Computed values

orthorhombic CuAuIn<sub>2</sub> [Amm2, orthorhombic]; r²SCAN; states at Fermi level with spin-orbit coupling 0.31 per eV per atom
UEuTe₄ [Imm2]; HSE; calculated band gap 0.0 eV
tetragonal Ti<sub>4</sub>TaIn<sub>3</sub> [I4/mmm, tetragonal]; r²SCAN; unscreened plasma energy of free electrons 1.82 eV; least unscreened plasma energy over polarisations 1.52 eV; lowest plasmon 14.76 eV; sunlight absorbed by an opaque piece 43 %; daylight through a 10 nm film 21 %; width of hyperbolic range 0.00 eV
La2Cu3GaGe4 [P-4m2]; r²SCAN; electrons per atom (filled shells, Ga 4s) 1.0; band centre from the Fermi level (filled shells, Ga 4s) -7.56 eV; electrons per atom (filled shells, Ga 4p) 2.1; band centre from the Fermi level (filled shells, Ga 4p) -4.72 eV; electrons per atom (filled shells, Ge 4s) 1.4; band centre from the Fermi level (filled shells, Ge 4s) -8.94 eV
orthorhombic RbTaB<sub>2</sub>O<sub>6</sub> [Pmn2<sub>1</sub>, orthorhombic]; r²SCAN; formation energy -2.8 eV per atom
hexagonal DyCd<sub>2</sub> [P6/mmm, hexagonal]; r²SCAN; states at the Fermi level 0.65 per eV per atom
monoclinic InVSbO<sub>6</sub> [C2/c, monoclinic]; r2SCAN+U; electrons per atom (filled shells, In 5s) 0.5; band centre from the valence band top (filled shells, In 5s) -6.24 eV; electrons per atom (filled shells, In 5p) 0.7; band centre from the valence band top (filled shells, In 5p) -4.70 eV; electrons per atom (filled shells, V 3d) 2.9; band centre from the valence band top (filled shells, V 3d) -3.37 eV
UCs₃Cl₆ [P2₁/c]; r2SCAN+U; magnetic moment 0.3 μB per atom